| Compound | Symmetry | Theory | Result |
|---|---|---|---|
| Sr2ZnSnS5 | Cmc2_1, No. 36 | r2SCAN | single-crystal elastic constant C11 113 GPa; single-crystal elastic constant C12 28.9 GPa; single-crystal elastic constant C13 26.6 GPa; single-crystal elastic constant C22 76.0 GPa; single-crystal elastic constant C23 43.0 GPa; single-crystal elastic constant C33 51.0 GPa |
| Cu2CdSiTeSe3 | Cm | r2SCAN | single-crystal elastic constant C11 107 GPa; single-crystal elastic constant C12 34.7 GPa; single-crystal elastic constant C13 51.3 GPa; single-crystal elastic constant C22 104 GPa; single-crystal elastic constant C23 53.2 GPa; single-crystal elastic constant C33 78.9 GPa |
| chalcopyrite copper indium disulfide | - | r2SCAN | single-crystal elastic constant C11 94.3 GPa; single-crystal elastic constant C12 62.6 GPa; single-crystal elastic constant C13 63.7 GPa; single-crystal elastic constant C33 96.2 GPa; single-crystal elastic constant C44 39.7 GPa; single-crystal elastic constant C66 37.6 GPa |
| In2VO5 | Pna21 | PBEsol+U | single-crystal elastic constant C44 80.5 GPa; single-crystal elastic constant C55 78.8 GPa; single-crystal elastic constant C66 76.5 GPa |
| RbAg3Cd(CN)6 | P312 | r2SCAN | single-crystal elastic constant C11 21.1 GPa; single-crystal elastic constant C12 16.7 GPa; single-crystal elastic constant C13 38.6 GPa; single-crystal elastic constant C33 111 GPa; single-crystal elastic constant C44 11.8 GPa; single-crystal elastic constant C15 -3.3 GPa |
| BaCuCoF6 | C2, No. 5 | r2SCAN+U and HSE06 | single-crystal elastic constant C11 89.9 GPa; single-crystal elastic constant C12 44.9 GPa; single-crystal elastic constant C13 52.1 GPa; single-crystal elastic constant C22 95.3 GPa; single-crystal elastic constant C23 47.7 GPa; single-crystal elastic constant C33 80.8 GPa |
| Y4O4Se3 | Amm2, No. 38 | r2SCAN | single-crystal elastic constant C11 199 GPa; single-crystal elastic constant C12 52.2 GPa; single-crystal elastic constant C13 48.3 GPa; single-crystal elastic constant C22 205 GPa; single-crystal elastic constant C23 61.0 GPa; single-crystal elastic constant C33 146 GPa |
| Mg4MnTe4S | I-4, No. 82 | r2SCAN+rVV10 and HSE06 | single-crystal elastic constant C11 58.4 GPa; single-crystal elastic constant C12 33.6 GPa; single-crystal elastic constant C13 37.8 GPa; single-crystal elastic constant C33 54.3 GPa; single-crystal elastic constant C44 20.1 GPa; single-crystal elastic constant C66 16.0 GPa |
| KPrP4O12 | P2_1, No. 4 | r2SCAN | single-crystal elastic constant C44 28.5 GPa; single-crystal elastic constant C55 50.6 GPa; single-crystal elastic constant C66 40.3 GPa; single-crystal elastic constant C15 -6.9 GPa; single-crystal elastic constant C25 -10.1 GPa; single-crystal elastic constant C35 -0.4 GPa |
| monoclinic copper germanium sulphide | - | r2SCAN | single-crystal elastic constant C46 -12.2 GPa |
| Nb2Ru3Sn2 | R3m, No. 160 | r2SCAN | single-crystal elastic constant C11 333 GPa; single-crystal elastic constant C12 150 GPa; single-crystal elastic constant C13 136 GPa; single-crystal elastic constant C33 328 GPa; single-crystal elastic constant C44 87.2 GPa; single-crystal elastic constant C14 1.4 GPa |
| P2TeS6 | R3, No. 146 | r2SCAN+rVV10 and r2SCAN | single-crystal elastic constant C11 59.8 GPa; single-crystal elastic constant C12 27.5 GPa; single-crystal elastic constant C13 4.5 GPa; single-crystal elastic constant C33 27.0 GPa; single-crystal elastic constant C44 6.7 GPa; single-crystal elastic constant C14 -0.9 GPa |
| CoGaCrO4 | P4_122, No. 91 | r2SCAN+U and HSE06 | single-crystal elastic constant C11 318 GPa; single-crystal elastic constant C12 108 GPa; single-crystal elastic constant C13 159 GPa; single-crystal elastic constant C33 267 GPa; single-crystal elastic constant C44 106 GPa; single-crystal elastic constant C66 53.9 GPa |
| Y3GaO6 | Cmc21 | r2SCAN | single-crystal elastic constant C11 267 GPa; single-crystal elastic constant C12 80.5 GPa; single-crystal elastic constant C13 92.9 GPa; single-crystal elastic constant C22 251 GPa; single-crystal elastic constant C23 92.1 GPa; single-crystal elastic constant C33 314 GPa |
| AsP5 | Cm | r2SCAN+rVV10 and r2SCAN | single-crystal elastic constant C46 4.7 GPa |
| Ag2GeTeS2 | Imm2, No. 44 | r2SCAN+rVV10 and r2SCAN | single-crystal elastic constant C11 78.2 GPa; single-crystal elastic constant C12 40.2 GPa; single-crystal elastic constant C13 50.4 GPa; single-crystal elastic constant C22 80.6 GPa; single-crystal elastic constant C23 50.5 GPa; single-crystal elastic constant C33 69.9 GPa |
| CuAlSeS | I212121 | r2SCAN | single-crystal elastic constant C44 46.2 GPa; single-crystal elastic constant C55 48.0 GPa; single-crystal elastic constant C66 47.6 GPa |
| LaYV2O8 | I-4m2, No. 119 | r2SCAN | single-crystal elastic constant C11 221 GPa; single-crystal elastic constant C12 42.5 GPa; single-crystal elastic constant C13 82.0 GPa; single-crystal elastic constant C33 304 GPa; single-crystal elastic constant C44 41.7 GPa; single-crystal elastic constant C66 10.6 GPa |
| CuP3O9 | Cc, No. 9 | r2SCAN and HSE06 | single-crystal elastic constant C11 138 GPa; single-crystal elastic constant C12 50.2 GPa; single-crystal elastic constant C13 25.1 GPa; single-crystal elastic constant C22 159 GPa; single-crystal elastic constant C23 46.9 GPa; single-crystal elastic constant C33 108 GPa |
| HgCd2Te3 | Cc, No. 9 | r2SCAN+rVV10 and r2SCAN | single-crystal elastic constant C46 -5.5 GPa |
| SrMg2WN4 | Pmn2_1, No. 31 | r2SCAN | single-crystal elastic constant C11 193 GPa; single-crystal elastic constant C12 110 GPa; single-crystal elastic constant C13 93.5 GPa; single-crystal elastic constant C22 128 GPa; single-crystal elastic constant C23 52.9 GPa; single-crystal elastic constant C33 177 GPa |
| CuAlTeS | I212121 | r2SCAN | single-crystal elastic constant C44 41.8 GPa; single-crystal elastic constant C55 39.9 GPa; single-crystal elastic constant C66 43.5 GPa |
| Zn2GaO2N | Cmc21 | r2SCAN | single-crystal elastic constant C11 245 GPa; single-crystal elastic constant C12 126 GPa; single-crystal elastic constant C13 104 GPa; single-crystal elastic constant C22 252 GPa; single-crystal elastic constant C23 102 GPa; single-crystal elastic constant C33 281 GPa |
| Ag2GeTe2S | Cmc2_1, No. 36 | r2SCAN+rVV10 and r2SCAN | single-crystal elastic constant C11 59.9 GPa; single-crystal elastic constant C12 44.1 GPa; single-crystal elastic constant C13 38.0 GPa; single-crystal elastic constant C22 71.5 GPa; single-crystal elastic constant C23 34.4 GPa; single-crystal elastic constant C33 76.5 GPa |